First-principles data

Calculations on Ag interstitial at the perfect screw dislocation in CdTe (F4̄3m, cubic) (Burgers vector 1/2⟨110⟩, line along ⟨110⟩, core structure: shuffle set, in the middle of a six-membered ring, one defect per 18.5 Å of line) with r2SCAN meta-GGA yield a nearest-neighbor distance of Ag at the dislocation core, charge state +1 of 2.65 Å, a Löwdin charge on Ag at the dislocation core in charge state +1 of 0.35 e, a distance of the lowest-energy site from the dislocation core centre, charge state +1 of 3.7 Å and a Voronoi excess volume, before segregation, of its most favourable core site at charge +1 of -1.3 %.

Calculations on substitutional Ag (Ta site) at the mixed-character 1/2⟨111⟩ dislocation with 71° between line and Burgers vector in Ta (Im3̄m, cubic) (Burgers vector b = 1/2⟨111⟩, ξ = ⟨111⟩, glide on (110), linear defect density of 1 per 8.5 Å) with DFT (PBEsol) yield a dNN(Ag) in the bulk of 2.87 Å and a Löwdin charge of Ag in the bulk of 0.66 e.